DFT results

Compound & Symmetry & Case & Theory & Wavenumber of the lowest-lying optical phonon at the Brillouin zone centre (negative if imaginary) [1/cm] \\
\hline
ordered Cd$_{0.5}$Zn$_{0.5}$Te & P3m1, no. 156 & - & PET-OMat-S+D3(BJ) (machine-learned potential) & 28.74 \\
Ru & - & +0.75% (0001) biaxial strain & DFT (r2SCAN) & 191.8 \\